| Crystal | Space group | Case | Functional | Remark | net magnetization [μB/atom] |
|---|---|---|---|---|---|
| Ca3Fe2O5I2 | I4/mmm | - | PBEsol | - | 0.54 |
| CoLa₂MgO₆ | R3̄ | - | r2SCAN | - | 0.10 |
| MnAgKCl₆ | P312 | - | SCAN+rVV10 | - | 0.33 |
| PdGdMg₂ | I4/mmm | - | PBEsol+SOC | - | 0.00 |
| IrLa₂CaO₆ | R3̄ | on the lattice of CaLa2CoO6 | PBEsol | - | 0.10 |
| Pd₃Co₄ | C2/m | spins ferromagnetic | r2SCAN | - | 1.22 |
| CoSmSi | P4/nmm | at 3 GPa | r2SCAN | - | 2.05 |
| NiCoPt | P3m1 | - | r2SCAN | - | 0.98 |
| CuPt₆Co₄Fe | Pmm2 | - | HSE06 | doubtful: the cell isn't fully relaxed | 1.23 |
| CdV₄O₁₀ | Amm2 | +0.75% uniaxial strain along [001] | PBEsol | - | 0.13 |
| Sc2IrCo | Fm-3m | - | optPBE-vdW | - | 0.07 |
| ZnAu₂Ti | P4/mmm | on the lattice of TiAu2Al | r2SCAN | - | 0.28 |